crystal	case	functional	Te-In distance at the transition state (a bond that the reaction forms) [Å]	C-P distance at the transition state (a bond that the reaction forms) [Å]	Te-C distance at the transition state (a bond that the reaction breaks) [Å]	lower bound on the transition state's imaginary frequency [cm-1]
bare InP (110) surface	reaction Te(C2H5)2(g) → TeC2H5* + C2H5* (dissociative adsorption; TeC2H5 goes to the In atom and C2H5 to the P atom) at two bonded surface atoms (bare In and bare P), 1.47 nm² cell	r²SCAN+rVV10	2.91	2.56	2.95	317